Calculated properties

O vacancy near the amorphous HfO2/amorphous SiO2 interface, at a depth of 3.1 Å in amorphous SiO2 from interface 1, 2-fold coordinated by Si | TASK (remark: one site in one model; the same calculation in HSE06 missed its lab check) | thermodynamic transition level ε(+2/0) relative to the valence band maximum of amorphous HfO2 2.40 eV | thermodynamic transition level ε(0/-1) relative to the valence band maximum of amorphous HfO2 4.79 eV | thermodynamic transition level ε(-1/-2) relative to the valence band maximum of amorphous HfO2 5.30 eV